DFT results

zinc-blende SiGe in F-43m, Fe_i center, an ordered alloy, charge 0, spin 1, about Td symmetry, nucleus: Ge with 4 Si at 2.40 Å, 4.8 Å from the atom with the most spin, mean of 4 alike by r2SCAN on HSE06 geometries (remark: the isotropic part lacks core polarization) -> ⁷³Ge Fermi contact hyperfine interaction 3.83 MHz, ⁷³Ge axial hyperfine parameter b (defined by A∥ = a + 2b) -0.08 MHz